First-principles data

NiBiNO (P4/nmm), at 6 GPa by DFT-PBEsol => density of states within about 0.2 eV of the Fermi level 0.253 states/eV per atom
SrCd2Sn2 (P21/m) by DFT-HSE06 => density of states within about 0.2 eV of the Fermi level 0.165 states/eV per atom
Hf4N5 (C2/m) by r2SCAN+SOC => density of states within about 0.2 eV of the Fermi level 0.171 states/eV per atom
In3AsSb2 (Cm) by DFT-PBEsol => density of states within about 0.2 eV of the Fermi level 0.405 states/eV per atom
RuCu2Al3 (P-3m1) by DFT-PBEsol => density of states within about 0.2 eV of the Fermi level 0.305 states/eV per atom, shear modulus (Hill average) 67.09 GPa, Young's modulus (Hill average) 176.7 GPa, elastic constant C11 294.3 GPa, elastic constant C12 113.7 GPa, elastic constant C13 83.69 GPa
TaNiGa (P-62m), -2% biaxial strain in the (0001) plane by TM => density of states within about 0.2 eV of the Fermi level 0.403 states/eV per atom
Fe5RhPt2 (I4/mmm) by DFT-PBEsol => density of states within about 0.2 eV of the Fermi level 1.156 states/eV per atom, spin polarisation near the Fermi level -18.49 %, largest spin moment on one atom 2.712 μB, magnetocrystalline anisotropy (positive for an easy axis) 1.075 meV/atom, magnetocrystalline anisotropy per volume (positive for an easy axis) 13.58 MJ/m³, orbital moment of the most magnetic element 0.078 μB
Co2NiIn3 (P4/mmm) by DFT-PBEsol => density of states within about 0.2 eV of the Fermi level 0.556 states/eV per atom, spin polarisation near the Fermi level 7.65 %, largest spin moment on one atom 0.586 μB
HgBeP (P63/mmc) by DFT-PBEsol => density of states within about 0.2 eV of the Fermi level 0.282 states/eV per atom
TiSe (titanium monoselenide) (Pnma) by LAK => density of states within about 0.2 eV of the Fermi level 0.501 states/eV per atom
Cs2NaSmCl6 (Fm-3m) by DFT-r2SCAN => density of states within about 0.2 eV of the Fermi level 0.836 states/eV per atom, spin polarisation near the Fermi level 100 %, largest spin moment on one atom 4.979 μB
TaCoIr (P63/mmc) by WC => density of states within about 0.2 eV of the Fermi level 0.726 states/eV per atom